Simulation summary

Crystal  Space group  System  Method  Result
HgSSnTe  #10  -  PET-OMAD-S (machine-learned potential)  bulk modulus B0 54 GPa
Hg5Se4Te  Immm  on the lattice of Sn5Se4Te  DFT-r2SCAN  avg. NN distance rNN 2.917 Å; avg. NN distance at the Hg site (6 neighbors) 3.049 Å